Calculated properties

crystal, symmetry, theory, result
rhombohedral SrIrGaSn, No. 160, r²SCAN, "electrons per atom (filled shells, Ir 5d) 8.3; band centre from the Fermi level (filled shells, Ir 5d) -2.45 eV; electrons per atom (filled shells, Ga 4s) 1.3; band centre from the Fermi level (filled shells, Ga 4s) -6.57 eV; electrons per atom (filled shells, Ga 4p) 2.3; band centre from the Fermi level (filled shells, Ga 4p) -3.07 eV"
ZnGa5Al4, I4, r²SCAN, "electrons per atom (filled shells, Al 3p) 2.0; band centre from the Fermi level (filled shells, Al 3p) -4.01 eV"
CsC3ON3, P21/c, r²SCAN, "electrons per atom (filled shells, Cs 5p) 6.0; band centre from the valence band top (filled shells, Cs 5p) -7.26 eV; electrons per atom (filled shells, C 2p) 2.2; band centre from the valence band top (filled shells, C 2p) -5.42 eV; electrons per atom (filled shells, O 2p) 4.4; band centre from the valence band top (filled shells, O 2p) -3.67 eV"
Rb2ErInBr6, P21/c, r2SCAN+rVV10, "electrons per atom (filled shells, Rb 4p) 6.0; band centre from the valence band top (filled shells, Rb 4p) -10.16 eV; electrons per atom (filled shells, Er 5d) 1.8; electrons per atom (filled shells, In 5s) 1.9; band centre from the valence band top (filled shells, In 5s) -2.25 eV; electrons per atom (filled shells, In 5p) 0.9"
Sr4LaZn5, P4/mmm, r²SCAN, "electrons per atom (filled shells, La 5d) 2.9; band centre from the Fermi level (filled shells, La 5d) -1.51 eV; electrons per atom (filled shells, La 4f) 0.2; band centre from the Fermi level (filled shells, La 4f) -0.84 eV; electrons per atom (filled shells, Zn 3d) 10; band centre from the Fermi level (filled shells, Zn 3d) -7.19 eV"
MgAuGa5, P4/mmm, r²SCAN, "electrons per atom (filled shells, Au 5d) 9.5; band centre from the Fermi level (filled shells, Au 5d) -5.93 eV; electrons per atom (filled shells, Ga 4s) 1.3; band centre from the Fermi level (filled shells, Ga 4s) -5.99 eV; electrons per atom (filled shells, Ga 4p) 2.1; band centre from the Fermi level (filled shells, Ga 4p) -4.09 eV"
triclinic C26H14F4I2N6, No. 2, r2SCAN+rVV10, "electrons per atom (filled shells, I 5p) 4.8; band centre from the valence band top (filled shells, I 5p) -1.82 eV; electrons per atom (filled shells, F 2p) 5.2; band centre from the valence band top (filled shells, F 2p) -6.50 eV"
monoclinic Tl2CeGeSe4, No. 10, r2SCAN+rVV10, "electrons per atom (filled shells, Ge 4s) 1.9; band centre from the valence band top (filled shells, Ge 4s) -6.44 eV; electrons per atom (filled shells, Ge 4p) 1.8; electrons per atom (filled shells, Se 4p) 4.4; band centre from the valence band top (filled shells, Se 4p) -2.26 eV"
NiAs-type ZrTe, P63/mmc, r²SCAN, "electrons per atom (filled shells, Zr 4d) 3.3; band centre from the Fermi level (filled shells, Zr 4d) -2.52 eV; electrons per atom (filled shells, Te 5s) 1.6; band centre from the Fermi level (filled shells, Te 5s) -12.71 eV; electrons per atom (filled shells, Te 5p) 4.3; band centre from the Fermi level (filled shells, Te 5p) -4.52 eV"
tetragonal ordered YMg0.75Cd0.25, No. 123, r²SCAN, "electrons per atom (filled shells, Y 4d) 2.4; band centre from the Fermi level (filled shells, Y 4d) -1.17 eV; electrons per atom (filled shells, Cd 4d) 9.9; band centre from the Fermi level (filled shells, Cd 4d) -8.85 eV"
orthorhombic Sr2ScAlO5, No. 46, r²SCAN, "electrons per atom (filled shells, Sc 3d) 1.2; band centre from the valence band top (filled shells, Sc 3d) -2.32 eV; electrons per atom (filled shells, Al 3p) 0.8; band centre from the valence band top (filled shells, Al 3p) -3.39 eV; electrons per atom (filled shells, O 2p) 5.2; band centre from the valence band top (filled shells, O 2p) -2.03 eV"
rhombohedral SrCaPdAl, No. 160, r2SCAN+rVV10, "electrons per atom (filled shells, Pd 4d) 9.5; band centre from the Fermi level (filled shells, Pd 4d) -3.48 eV; electrons per atom (filled shells, Al 3p) 2.6; band centre from the Fermi level (filled shells, Al 3p) -2.10 eV"
tetragonal MgZrRh2, No. 123, r²SCAN, "electrons per atom (filled shells, Zr 4d) 2.9; band centre from the Fermi level (filled shells, Zr 4d) -3.17 eV; electrons per atom (filled shells, Rh 4d) 8.5; band centre from the Fermi level (filled shells, Rh 4d) -2.83 eV"
La3CoBi, I4/mcm, r2SCAN+rVV10, "electrons per atom (filled shells, La 5d) 2.2; band centre from the Fermi level (filled shells, La 5d) -2.15 eV; electrons per atom (filled shells, La 4f) 0.2; band centre from the Fermi level (filled shells, La 4f) -1.72 eV; electrons per atom (filled shells, Co 3d) 7.9; band centre from the Fermi level (filled shells, Co 3d) -2.48 eV"
monoclinic Rb2SrPuO4, No. 10, r2SCAN+U, "electrons per atom (filled shells, O 2p) 5.0; band centre from the valence band top (filled shells, O 2p) -2.14 eV"
CaRh2B2, I4/mmm, r²SCAN, "electrons per atom (filled shells, Rh 4d) 8.2; band centre from the Fermi level (filled shells, Rh 4d) -3.78 eV; electrons per atom (filled shells, B 2p) 2.4; band centre from the Fermi level (filled shells, B 2p) -3.89 eV"